Crystal  Symmetry  Functional  Mean distance from As to its 10 nearest neighbours [Å]  Mean distance from Bi to its 10 nearest neighbours [Å]
Li6Ce2BiAs3  Cm  PBEsol  2.870  2.952